Compound  Space group  Case  Method  Remark  Result  experimental value
tetragonal WCr2PtC (tungsten chromium platinum carbide)  P4/mmm  -  PBEsol+DMFT  -  largest persistent d-electron local moment in the paramagnet 0.970 μB; max. instantaneous d moment 2.248 μB; quasiparticle mass renormalization 1.899  -
In2PbC  P63/mmc  -  PBEsol  -  lowest Γ-point phonon frequency excluding acoustic modes (imaginary reported as negative) 25.15 cm^-1  -
MgCd7S4Se4  P3m1  -  PET-OMat-S (machine-learned potential)  -  cell volume per atom 28 A^3/atom  -
paramontroseite VO2  Pnma  +2% uniaxial strain along [001]  HSE06  doubtful  calculated bandgap 0.8 eV  unstrained VO2 (monoclinic): band gap = 0.7 eV (semiconducting phase below 68 C)
Rb2MnCl6  Fm-3m  spins parallel  LDA  -  magnetic moment 0.3 Bohr magnetons per atom  -
monoclinic KSe3 (potassium selenide)  C2  -  MACE-MPA-0+D3(BJ) (machine-learned potential)  -  ΔE_f -0.5 eV/atom  -
trigonal MoW3Se7Te  P3m1  -  r²SCAN+D3(BJ)  -  ΔE_f -0.6 eV/atom  -
tetragonal Zn8Si (zinc silicide)  I4/mmm  keeping the Cu8Si lattice  MS-B86bl  doubtful: the k-mesh, or the interpolation on it, may be too coarse  density of electronic states g(E) within roughly 0.2 eV on either side of the Fermi level 0.231 states/eV per atom  -
IrCuZnGa  I-4m2  -  PBEsol  -  ΔE_f -0.2 eV/atom  -
monoclinic VRe intermetallic  P2_1/m  applied [010]–[100] shear of +1.5%  PBEsol  -  density of electronic states g(E) within roughly 0.2 eV on either side of the Fermi level 0.592 states/eV per atom; average band velocity magnitude at E_F 5.306 10⁵ m/s; strain energy 1.405 meV/atom; shearing stress (τ) 2.231 GPa  -
VCo2Si3  R3m  +0.5% uniaxial strain along [0001]  PBEsol  -  cell volume per atom 13 A^3/atom  -
CoPt7  Fm-3m  -  PBEsol  -  ΔE_f 0.0 eV/atom  -